Calculated properties

Formula & Case & Theory & Remark & Result \\
\hline
α-cristobalite SiO2(101) with 4.9 single silanols per nm² & band of the Si-O stretch of O bonded to Hf and Si (mixed with the Hf-O stretch of O bonded to Hf and Si; one mode per cell) at the reacting site after the step Hf-O-H* + HfCl4 → Hf-O-HfCl3* + HCl (earlier: HfCl4 binds at O-H and loses Cl as HCl, then H2O replaces the grafted group's Cl with OH, releasing HCl (three times)), 1.6 nm² cell & GGA-PBEsol & the product may have lower forms & ⟨d⟩ of the stretching bonds 1.625 Å \\
otherwise hydrogen-covered silicon (110) face & band of the Ge-H stretch of GeH3 bonded to Ge (one mode per cell) at the reacting site before the step GeH3* → GeH* + H2(g) (at two bonded surface atoms (Ge-GeH3 and Ge-H)), 1.3 nm² cell & GGA-PBEsol & - & ⟨d⟩ of the stretching bonds 1.533 Å \\
β-Si$_3$N$_4$(0001) with NH$_2$ and NH coverages of 6.0 and 6.0 nm⁻² & band of the antisymmetric N-H stretch of weakly hydrogen-bonded NH2 bonded to Si (2 modes per cell) at the reacting site after the step N-H* + Si(nPr)Cl3 → N-Si(nPr)Cl2* + HCl, 1.5 nm² cell & r2SCAN+rVV10 & the product may have lower forms & ⟨d⟩ of the stretching bonds 1.011 Å; k$_∥$ (Cartesian, interatomic, along the bond) 42.0 eV/Å²; hydrogen-bond length from H to Cl or N 2.41 Å \\
hydroxylated α-Al$_2$O$_3$(0001) surface with 15.3 bridging OH groups per nm² & band of the O-H stretch of OH bonded to two Al (the lower in wavenumber of 2 such; 2 modes per cell) at the reacting site before the step O-H* + Hf(MeCp)2Me(OMe) → O-Hf(MeCp)2(OMe)* + CH4, 1.4 nm² cell & GGA-PBEsol & - & ⟨d⟩ of the stretching bonds 0.973 Å \\
bare Ru(0001) & band of the Hf-Cl stretch of Cl bonded to Hf (one mode per cell) at the reacting site after the step HfCl4 → HfCl3* + Cl*, 1.0 nm² cell & r2SCAN+rVV10 & the product may have lower forms & ⟨d⟩ of the stretching bonds 2.328 Å; k$_∥$ (Cartesian, interatomic, along the bond) 13.8 eV/Å² \\